Computed values

Re2GaC in R3m, #160; optB86b-vdW; DOS within ~0.2 eV of EF: 0.793 states/eV per atom; mean carrier speed at the Fermi energy: 3.506 10⁵ m/s
MgCd3Sn2O8 in R-3m, #166; TASK; average electron effective mass: 0.26 m_e